DFT results

* clean copper (111) versus OH-terminated amorphous TiO2 (4.1 OH/nm²), initial uptake of Hf(NO3)4 with no inhibitor, precursor at 10 Pa: transition-state theory on rev-vdW-DF2//r²SCAN+rVV10 (no better than guessing on published processes) (remark: this method missed its lab check on sticking probabilities; first steps on ideal surfaces, not a film's selectivity; one patch of a glass that a learned potential made; this approach missed its lab check on selectivity; uptake on Cu(111) may be too high) log10 of the relative uptake rate on Cu(111) versus TiO2 at 150 °C 0.6, log10 of the relative uptake rate on Cu(111) versus TiO2 at 250 °C 1.0, log10 of the relative uptake rate on Cu(111) versus TiO2 at 350 °C 1.6